Calculated properties

| formula | system | method | remark | result |
|---|---|---|---|---|
| parallel bilayer of CdCl2 on GaSe with its upper layer shifted 5/6 of the cell's long diagonal from AbbA AbC stacking | sites lettered bottom to top, anions in capitals, strained to a common lattice, AbbA BcA at 1/3 | r²SCAN+rVV10 | not checked against measurements | stacking energy relative to AbbA BcA 37.80 meV per unit cell; interlayer spacing d (between the facing atomic planes) 3.543 Å; Δφ (electrostatic potential in vacuum, above minus below) 26.7 mV |
| bilayer of PtSSe (Se-Pt-S from the bottom) on GaS midway between AbbA BcA and AbbA CaB stacking | sites labeled bottom to top, uppercase for anions and lowercase for cations, strained to the same lattice parameter | rev-vdW-DF2 | not checked against measurements; sensitive to the choice of valence shells | stacking energy relative to AbbA BcA 11.73 meV per unit cell; interlayer spacing d (between the facing atomic planes) 3.234 Å |